Simulation summary

We ran r2SCAN on the (011) surface of MnP-type WP (space group Pnma) and found that its workfunction is 5.0 eV.